First-principles data

reaction Co(EtCp)* → Co(cyclo[C(CHCH3)CHCHCHCH])* + H* on Co/Si-terminated CoSi2(110); rev-vdW-DF2 (remark: this method puts whole depositions too far uphill; the surface itself rearranges); ΔrE for separately adsorbed species: -0.08 eV
(2×1) Ge(100) with one bromine atom chemisorbed on each atom of the surface dimers, etch step (*Ge)GeBr3 + Cl2(g) → *GeCl + GeBr3Cl(g) (Cl2 breaking the last Ge-Ge back bond; once the site has reacted with 2 Br2), A_cell = 1.28 nm²; HSE06-D3(BJ)//r2SCAN+rVV10 (remark: not checked against measurements; includes the strain of a crowded layer; may include the relief of strain in an etched pit); E_rxn (non-interacting products minus non-interacting reactants): -3.28 eV
reaction Pt(MeCp)(CH3)3* + O* → Pt(cyclo[C(CH2)CHCHCHCH])(CH3)3* + OH* on Pt(111); rev-vdW-DF2 (remark: this method puts whole depositions too far uphill; an adsorbate's ring lies on the surface, and has nearly left its metal); ΔrE for separately adsorbed species: -1.33 eV
Ru(C2H4)Cl3* → RuCl3* + C2H4* on Al/Ru-terminated RuAl(110); rev-vdW-DF2 (remark: this method puts whole depositions too far uphill); ΔrE for separately adsorbed species: 0.14 eV
SiH3CH3* → SiH2CH3* + H* on Ru/Si-terminated CsCl-type RuSi(110) with 14.4 Si/nm² preadsorbed, slab cell with a surface area of 0.97 nm²; r2SCAN+rVV10//rev-vdW-DF2 (remark: not checked against measurements; the surface itself rearranges); ΔrE for separately adsorbed species: -0.31 eV
the reaction SiH4* → SiH3* + H* on Ir(111) precovered with 1.9 hfac per nm², 1.61 nm² cell, hfac: hexafluoroacetylacetonate; rev-vdW-DF2 (remark: not checked against measurements; it may split as it lands; a bond is so stretched that an adsorbate may be little more than its pieces; an adsorbed state may be short-lived); ΔrE for separately adsorbed species: -1.78 eV
CH3CC(ads) → CH2CC(ads) + H(ads) on HfN(100) with mixed Hf/N termination; r2SCAN+rVV10//rev-vdW-DF2 (remark: not checked against measurements); ΔrE for separately adsorbed species: -0.36 eV
(2×1) Si(100) with one chlorine atom chemisorbed on each atom of the surface dimers, etch step ClF(g) → Cl (on the site's neighbour Si and a further Si) + F (on the site's own Si), with the surface's Si-Si parted, and Si-Cl formed (the first reaction of ClF near the Si-Si dimer bond of (*Si)2(*SiCl)SiCl), A_cell = 1.18 nm²; r2SCAN+rVV10 (remark: not checked against measurements; a ligand bridges two atoms, which the equation doesn't show); product energy minus the sum of the isolated reactant energies: -2.81 eV
the reaction ZrCl4* + AlH3* → AlH3Cl* + ZrCl3* on Al-terminated D023-ZrAl3(110); RPBE//rev-vdW-DF2 (remark: this method puts whole depositions too far uphill); ΔrE for separately adsorbed species: 0.72 eV
Langmuir–Hinshelwood step HI* + O* → OH* + I* on Al-terminated Ni2Al3(10-11); RPBE//rev-vdW-DF2 (remark: not checked against measurements); ΔrE for separately adsorbed species: -1.61 eV
amorphous Si3N4 with 4.3 F and 4.3 NH per nm², etch step (*N)2(*NH)SiF + HF(g) → (*N)2SiF2···*NH2 (HF adding across the Si-N back bond (to *NH)), at the Si that starts bonded to F at 1.59, N at 1.69, N at 1.80 and N at 1.84 Å, 1.16 nm² cell; r2SCAN+rVV10 (remark: not checked against measurements; its edge-sharing tetrahedra may be unusually reactive; one patch of a glass that a learned potential made; one site of one small amorphous model; other bonds change too; the surface is metastable, as it has a lower form); product energy minus the sum of the isolated reactant energies: -2.92 eV
Al(CH2CHCH2)Cl2* dissociation to AlCl2* + CH2CHCH2* on NiAl(100)-Al; RPBE//rev-vdW-DF2 (remark: this method puts whole depositions too far uphill); ΔrE for separately adsorbed species: -0.56 eV
reaction Rh(CO)* → Rh* + CO* on Si-terminated MnP-type RhSi(011) (axes b < a < c) precovered with 15.2 Si per nm², slab cell with a surface area of 1.58 nm²; RPBE//rev-vdW-DF2 (remark: this method puts whole depositions too far uphill; the surface itself rearranges); ΔrE for separately adsorbed species: 1.41 eV
conversion of surface-bound RhCl(CO)2 and BH2 into surface-bound Rh(CO)2 and BH2Cl on Rh(100); r2SCAN+rVV10//rev-vdW-DF2 (remark: this method puts whole depositions too far uphill); ΔrE for separately adsorbed species: 0.92 eV
dissociation of adsorbed CH3CH2I into adsorbed C2H5 and I on CH2CHCH2-precovered Ru(0001) (2.9 CH2CHCH2 per nm²), slab cell with a surface area of 1.02 nm²; RPBE//rev-vdW-DF2 (remark: not checked against measurements); ΔrE for separately adsorbed species: -1.11 eV
reaction CuI* → Cu* + I* on Al/Cu-terminated θ-CuAl2(101); optB88-vdW//rev-vdW-DF2 (remark: this method puts whole depositions too far uphill); ΔrE for separately adsorbed species: -0.11 eV
bare rutile SnO2(110) slab, etch step *SnCl2 + HCl(g) → *SnCl2-Cl + H (on 1 O) (HCl splitting its H-Cl bond; once the site has reacted with 2 HCl), A_cell = 1.29 nm²; r2SCAN+rVV10 (remark: not checked against measurements; a surface atom is also pulled from its site; other bonds change too; sensitive to the slab's thickness; the product isn't quite the equation's); product energy minus the sum of the isolated reactant energies: -2.18 eV
the reaction HCHO* → CH2* + O* on Mo(110) precovered with 6.2 I per nm², 1.12 nm² cell; rev-vdW-DF2 (remark: not checked against measurements); ΔrE for separately adsorbed species: -1.74 eV
amorphous SiO2 with 4.1 OH per nm², reaction O-H* + O-B(OiPr)2* → (O)2B(OiPr)* + iPrOH (later ligand exchange; following O-H* + B(OiPr)3 → O-B(OiPr)2* + iPrOH; the grafted B is bonded to one O of the surface), 1.45 nm² cell; RPBE//r2SCAN+rVV10 (remark: not checked against measurements; one patch of a glass that a learned potential made); reaction energy to the separated products: 0.15 eV; reaction energy to separated products at the most favourable site found: 0.38 eV; reaction energy to the adsorbed products, before desorption: 0.67 eV; desorption energy of the gas-phase product: -0.53 eV